Computed values

Calculations on polar orthorhombic (Pca21) HfO2 with Sr on 6.25% of the cation sites and compensating vacancies on 3.12% of the O sites (stress-free, Hf30Sr2O62 SQS supercell, one configuration) with GGA-PBEsol (remark: not checked against measurements) yield an arithmetic mean of the Voigt and Reuss bulk moduli of 197 GPa and an isotropic aggregate shear modulus, (G_V + G_R)/2 of 97 GPa.

Calculations on polar orthorhombic (Pca21) ZrO2 with Gd on 18.8% of the cation sites and compensating vacancies on 4.69% of the O sites (stress-free, Zr26Gd6O61 SQS supercell, one configuration) with GGA-PBEsol (remark: not checked against measurements; the polar phase is strongly distorted; a more distorted form of the stress-free polar phase is lower) yield an arithmetic mean of the Voigt and Reuss bulk moduli of 189 GPa and an isotropic aggregate shear modulus, (G_V + G_R)/2 of 76 GPa.

With r2SCAN+rVV10, we obtain for polar orthorhombic (Pca21) HfO2 with Si on 6.25% of the cation sites and Ce on 6.25% of the cation sites (stress-free, one quasi-random Hf28Si2Ce2O64 cell) (remark: not checked against measurements) an arithmetic mean of the Voigt and Reuss bulk moduli of 183 GPa and an isotropic aggregate shear modulus, (G_V + G_R)/2 of 89 GPa.

With r2SCAN+rVV10, we obtain for Hf0.5Zr0.5O2:Te (3.12 cat%) in the monoclinic P21/c phase (stress-free, Zr16Hf15TeO64 SQS supercell, one configuration) (remark: not checked against measurements) an arithmetic mean of the Voigt and Reuss bulk moduli of 185 GPa and an isotropic aggregate shear modulus, (G_V + G_R)/2 of 96 GPa.

Calculations on tetragonal (P42/nmc) HfO2 with Te on 12.5% of the cation sites (stress-free, one quasi-random Hf28Te4O64 cell) with r2SCAN+rVV10 (remark: not checked against measurements; the tetragonal cell is distorted, and is tetragonal only on average) yield an arithmetic mean of the Voigt and Reuss bulk moduli of 149 GPa and an isotropic aggregate shear modulus, (G_V + G_R)/2 of 68 GPa.

Calculations on polar orthorhombic (Pca21) HfO2 with uncompensated vacancies on 1.56% of the O sites (stress-free, Hf32O63 cell) with GGA-PBEsol (remark: not checked against measurements) yield an arithmetic mean of the Voigt and Reuss bulk moduli of 217 GPa and an isotropic aggregate shear modulus, (G_V + G_R)/2 of 112 GPa.

Calculations on polar orthorhombic (Pca21) Hf0.5Zr0.5O2 with In on 18.8% of the cation sites and compensating vacancies on 4.69% of the O sites (stress-free, one quasi-random Hf13Zr13In6O61 cell) with r²SCAN (remark: not checked against measurements; the polar phase is strongly distorted; a more distorted form of the stress-free polar phase is lower) yield an arithmetic mean of the Voigt and Reuss bulk moduli of 201 GPa and an isotropic aggregate shear modulus, (G_V + G_R)/2 of 83 GPa.

Calculations on baddeleyite-type (P21/c) Hf0.5Zr0.5O2 with Ca substituting 3.12% of the cations, dopant-compensating vacancies on 1.56% of the O sites and additional uncompensated vacancies on 3.12% of the O sites (stress-free, Zr16Hf15CaO61 SQS supercell, one configuration) with r2SCAN+rVV10 (remark: not checked against measurements) yield an arithmetic mean of the Voigt and Reuss bulk moduli of 180 GPa and an isotropic aggregate shear modulus, (G_V + G_R)/2 of 89 GPa.

Calculations on Hf0.5Zr0.5O2:(La,P) in the polar Pca2₁ phase, on 6.25% and 6.25% of cation sites respectively (stress-free, Hf14Zr14La2P2O64 SQS supercell, one configuration) with DFT-LDA (remark: not checked against measurements; the polar phase is strongly distorted; a more distorted form of the stress-free polar phase is lower; uncertain, as one strain is very soft) yield an arithmetic mean of the Voigt and Reuss bulk moduli of 182 GPa and an isotropic aggregate shear modulus, (G_V + G_R)/2 of 66 GPa.

With r2SCAN+rVV10, we obtain for polar Pca2₁ Hf0.5Zr0.5O2 with anion-site N at 6.25% and charge-compensating O vacancies at 3.12% of the O sites (stress-free, Hf16Zr16O58N4 SQS supercell, one configuration) (remark: not checked against measurements) an arithmetic mean of the Voigt and Reuss bulk moduli of 221 GPa and an isotropic aggregate shear modulus, (G_V + G_R)/2 of 102 GPa.

With DFT-LDA, we obtain for polar orthorhombic (Pca21) ZrO2 with Sb on 6.25% of the cation sites and compensating vacancies on 1.56% of the O sites (stress-free, one quasi-random Zr30Sb2O63 cell) (remark: not checked against measurements) an arithmetic mean of the Voigt and Reuss bulk moduli of 206 GPa and an isotropic aggregate shear modulus, (G_V + G_R)/2 of 101 GPa.

Calculations on polar orthorhombic (Pca21) ZrO2 with Y on 3.12% of the cation sites and Nb on 3.12% of the cation sites (stress-free, one quasi-random Zr30YNbO64 cell) with HSE (remark: not checked against measurements) yield an arithmetic mean of the Voigt and Reuss bulk moduli of 201 GPa and an isotropic aggregate shear modulus, (G_V + G_R)/2 of 106 GPa.

With r2SCAN+rVV10, we obtain for ZrO2:(Lu,Nb) in the polar Pca2₁ phase, on 6.25% and 6.25% of cation sites respectively (stress-free, Zr28Lu2Nb2O64 SQS supercell, one configuration) (remark: not checked against measurements) an arithmetic mean of the Voigt and Reuss bulk moduli of 205 GPa and an isotropic aggregate shear modulus, (G_V + G_R)/2 of 107 GPa.

With HSE, we obtain for polar orthorhombic (Pca21) Hf0.5Zr0.5O2 with Fe on 18.8% of the cation sites and compensating vacancies on 4.69% of the O sites (stress-free, Hf13Zr13Fe6O61 SQS supercell, one configuration) (remark: not checked against measurements; an electronic state is unsure) an arithmetic mean of the Voigt and Reuss bulk moduli of 188 GPa and an isotropic aggregate shear modulus, (G_V + G_R)/2 of 86 GPa.

With r2SCAN+rVV10, we obtain for ZrO2:(Mg,Mo) in the polar Pca2₁ phase, on 3.12% and 3.12% of cation sites respectively (stress-free, Zr30MgMoO64 SQS supercell, one configuration) (remark: not checked against measurements) an arithmetic mean of the Voigt and Reuss bulk moduli of 192 GPa and an isotropic aggregate shear modulus, (G_V + G_R)/2 of 103 GPa.

With r2SCAN+rVV10, we obtain for t-Hf0.5Zr0.5O2:Ni (P42/nmc) with 6.25% Ni on the cation sublattice and 3.12% charge-compensating V_O on the O sublattice (stress-free, Hf15Zr15Ni2O62 SQS supercell, one configuration) (remark: not checked against measurements; the tetragonal cell is distorted, and is tetragonal only on average) an arithmetic mean of the Voigt and Reuss bulk moduli of 187 GPa and an isotropic aggregate shear modulus, (G_V + G_R)/2 of 56 GPa.

With GGA-PBEsol, we obtain for polar o-phase ZrO2 (Pca2_1) doped with Ca on 3.12% of cation sites, with 1.56% of the O sites vacant for charge compensation and a further 1.56% vacant uncompensated (stress-free, Zr31CaO62 SQS supercell, one configuration) (remark: not checked against measurements) an arithmetic mean of the Voigt and Reuss bulk moduli of 201 GPa and an isotropic aggregate shear modulus, (G_V + G_R)/2 of 94 GPa.

Calculations on Gd,Ge-codoped t-Hf0.5Zr0.5O2 (P42/nmc) with 12.5% Gd and 6.25% Ge on the cation sublattice and 3.12% of O sites vacant for charge compensation (stress-free, Hf13Zr13Gd4Ge2O62 SQS supercell, one configuration) with r2SCAN+rVV10 (remark: not checked against measurements; the tetragonal cell is distorted, and is tetragonal only on average) yield an arithmetic mean of the Voigt and Reuss bulk moduli of 166 GPa and an isotropic aggregate shear modulus, (G_V + G_R)/2 of 47 GPa.

With HSE, we obtain for polar orthorhombic (Pca21) Hf0.5Zr0.5O2 with Co on 3.12% of the cation sites and compensating vacancies on 1.56% of the O sites (stress-free, one quasi-random Zr16Hf15CoO63 cell) (remark: not checked against measurements) an arithmetic mean of the Voigt and Reuss bulk moduli of 205 GPa and an isotropic aggregate shear modulus, (G_V + G_R)/2 of 106 GPa.

With r2SCAN+rVV10, we obtain for m-HfO2 (space group P21/c) with substitutional Gd at 12.5% and Si at 6.25% of cation sites plus charge-compensating vacancies at 3.12% of O sites (stress-free, Hf26Gd4Si2O62 SQS supercell, one configuration) (remark: not checked against measurements) an arithmetic mean of the Voigt and Reuss bulk moduli of 151 GPa and an isotropic aggregate shear modulus, (G_V + G_R)/2 of 77 GPa.

With r2SCAN+rVV10, we obtain for tetragonal (P42/nmc) HfO2 with Sm on 6.25% of the cation sites and compensating vacancies on 1.56% of the O sites (stress-free, one quasi-random Hf30Sm2O63 cell) (remark: not checked against measurements; the tetragonal cell is distorted, and is tetragonal only on average) an arithmetic mean of the Voigt and Reuss bulk moduli of 186 GPa and an isotropic aggregate shear modulus, (G_V + G_R)/2 of 59 GPa.

With r2SCAN+rVV10, we obtain for tetragonal (P42/nmc) ZrO2 with uncompensated O vacancies on 1.56% of the O sites (Zr32O63 periodic cell, no epitaxial constraint, relaxed lattice) (remark: not checked against measurements) an arithmetic mean of the Voigt and Reuss bulk moduli of 195 GPa and an isotropic aggregate shear modulus, (G_V + G_R)/2 of 77 GPa.

With HSE, we obtain for Ti-alloyed polar Pca2₁ Hf0.5Zr0.5O2 with Ti on 12.5% of cation sites (stress-free, Hf14Zr14Ti4O64 SQS supercell, one configuration) (remark: not checked against measurements; uncertain, as one strain is very soft) an arithmetic mean of the Voigt and Reuss bulk moduli of 117 GPa and an isotropic aggregate shear modulus, (G_V + G_R)/2 of 90 GPa.

Calculations on polar Pca2₁ HfO2 with anion-site N at 9.38% and charge-compensating O vacancies at 4.69% of the O sites (Hf32O55N6 periodic cell, no epitaxial constraint, relaxed lattice) with DFT-LDA (remark: not checked against measurements) yield an arithmetic mean of the Voigt and Reuss bulk moduli of 240 GPa and an isotropic aggregate shear modulus, (G_V + G_R)/2 of 102 GPa.